Calculated properties

Compound	Space group	System	Theory	Remark	Result
RuAl	Pm3̄m	He bound to the Al vacancy, He next to 7 Al and 7 Ru, one Ru atom moved from its own site to a site of Al, including the vacancy's formation, He taken from He gas, removed Al referred to the pure element	RPBE on rescaled r2SCAN geometries	not checked against measurements	solution energy E_sol excluding zero-point energy 5.26 eV; solution energy including r2SCAN zero-point energy 5.34 eV
ZrN	Fm3̄m	Co_Zr	r2SCAN	not checked against measurements	dissolution energy of Co with elemental bulk Co and Zr as reference states 3.49 eV
interstitial In atom in organosilicate glass (SiCOH) with CH3:Si = 1:1	-	net charge +2, Fermi energy at midgap, cell average over ground-state sites	r2SCAN	not checked against measurements; the glass is a bond-switching model	dissolution energy relative to bulk In 4.88 eV; E_sol (ref. free In atom) 2.48 eV
Co	Fm-3m	H trapped at a vacancy, ferromagnetic, H next to 5 Co, including the vacancy's formation, H taken from H2 gas	PBEsol on rescaled RPBE geometries	not checked against measurements	solution energy E_sol excluding zero-point energy 1.66 eV; solution energy including RPBE zero-point energy 1.66 eV
interstitial Mo atom in OSG (SiCOH) with two methyl groups per three Si atoms	-	for q = 0, averaged over cells with only the lowest-energy site of each counted	PBEsol on r2SCAN geometries	not checked against measurements; the glass is a bond-switching model	dissolution energy relative to bulk Mo 5.71 eV; E_sol (ref. free Mo atom) -1.40 eV
fluorinated silicate glass (SiOF) containing 7 at.% F (Si₃₆F₈O₆₈ cell)	-	one N2 molecule, most stable site in a single supercell, center 3.06 Å from the nearest unperturbed host atom, shortest guest–host distance d(N–F) = 3.04 Å	rev-vdW-DF2 on r2SCAN+rVV10 geometries	not checked against measurements; the glass is a bond-switching model	E_sol (vs. free gas, < 0 if bound) -0.25 eV
TaN	P6̄m2	C bound to the N vacancy, C coordinated by 6 Ta, vacancy formation energy included, referenced to diamond and elemental N	RPBE on rescaled r2SCAN geometries	not checked against measurements	solution energy E_sol excluding zero-point energy 0.86 eV
an extra In atom in amorphous Al3O3N	-	charge +3, Fermi level at mid-gap, mean over cells' lowest sites	PBEsol on r2SCAN geometries	not checked against measurements; a learned potential made the glass	dissolution energy relative to bulk In 1.85 eV; E_sol (ref. free In atom) -0.88 eV